Simulation summary

[r2SCAN] wz-AlN with a cation-site Sc concentration of 25%, (0001) thin film, +2% epitaxial strain, one Al₃₆Sc₁₂N₄₈ SQS supercell, lowest unconstrained path found for ferroelectric switching of 48 f.u. (remark: not checked against measurements): polarization reversal barrier = 63.3 meV per formula unit